First-principles data

## Ga dangling bond with three N back-bonds and added NH₂ near the SiO₂ interface on the polar faces of GaN, 0.7 Å into the GaN from interface 1, the Ga face, (0001), of GaN against SiO2
TASK results
remark: one site in one model; one charge is only metastable; a lower structure may be missing; the passivant also bonds to other atoms; its depth differs with its charge; the same calculation in HSE06 missed its lab check
Et − Ev (+2/0), GaN: -0.06 eV
Et − Ev (+1/0), GaN: -0.22 eV

## ferroelectric orthorhombic hafnium oxide, complex of substitutional Al on the Hf site and an O-site vacancy, charge +2, spin 1/2, on the O site with 4 Hf at a mean 2.18 Å, about C1 symmetry, nucleus: Hf with 7 O at 2.01 to 2.32 Å, 2.32 Å from the atom with the most spin
r2SCAN on HSE06 geometries results
remark: the electron may be partly the host's own; the isotropic part lacks core polarization
¹⁷⁷Hf isotropic hyperfine parameter a_iso: -6.81 MHz
dipolar ¹⁷⁷Hf hyperfine coupling constant T (A∥ = a_iso + 2T): 0.31 MHz

## step with initial state cyclo[CCCHCHCHCH]* and final state CCHCHCHCHC* on Ir (100)
RPBE//rev-vdW-DF2 results
remark: not checked against measurements
energy of reaction with all species adsorbed separately: 0.51 eV

## aqueous [B(H₂PO₄)₂(OH)(H₂O)] complex, tetrahedral, singlet, ligand bound by 2 phosphoryl O, protonated at phosphoryl O ×4; ligand, in any protonation state: phosphate
B3LYP-D4/C-PCM with no outer waters results
computed B–O(P=O) bond length: 1.474 Å
r(B-OH): 1.408 Å
length of the B–O(aqua) bond: 1.563 Å

## substitutional Zn on the Ti site 4.2 Å below the Si-terminated C49-TiSi₂(021) surface, axes a < c < b
rev-vdW-DF2 results
remark: this method missed its lab check on pure metals; the real surface would probably be partly covered by its own adatoms
ΔE_sub (Zn from Zn(s), Ti to Ti(s)): 4.01 eV

## initially bare tetragonal SrTiO3(001), SrO-ended, after adsorbing 14.9 HCl per nm², 1.21 nm² cell
r2SCAN+rVV10 results
remark: a lower structure may exist; a rebuilt layer, which a real surface needn't reach; from a provisional projection
⟨ICOHP⟩ of intact O–Sr back bonds before modification (lifted surface O bearing 2 added H): -0.73 eV
average ICOHP of the intact O–Sr back bonds after modification for a lifted surface O atom bonded to 2 added H: -0.80 eV

## 4H-silicon carbide (space group P6₃mc), complex of substitutional Cl on the C site and interstitial H, on the hexagonal site of C, net spin 0 μB at charge 0 and 1 μB at charge -1
DD-r2SCAN results
remark: a lower electronic state was found; the carrier changes its orbital on the way; depends on the cell's size; such barriers missed their lab check, and real ones can be far lower
activation barrier for capture of an electron at charge 0, Marcus model: 0.02 eV
Marcus-theory energy barrier to hole capture, initial charge -1: 2.34 eV

## silver (Ag) (space group Fm-3m), in shear on (111) along [-1-12], other stresses relaxed
r2SCAN results
minimum eigenvalue of the acoustic tensor at 7% shear strain: 6.5 GPa
minimum eigenvalue of the acoustic tensor at 10.5% shear strain: 3.0 GPa